Simulation summary

Compound & Case & Functional & Remark & Film resistivity ρ at t = 5 nm, T = 295 K [uOhm cm] & Film resistivity ρ at t = 10 nm, T = 295 K [uOhm cm] & Film resistivity ρ at t = 20 nm, T = 295 K [uOhm cm] & Film resistivity ρ at t = 50 nm, T = 295 K [uOhm cm] \\
\hline
D022 HfAl$_{3}$ & averaged over orientations, single crystal with fully diffuse surfaces, D022 structure & r²SCAN + spin-orbit coupling + a Boltzmann size-effect model & not checked against measurements; its bulk resistivity comes from a calculation that missed its lab check & 23.3 & 16.7 & 13.1 & 10.8 \\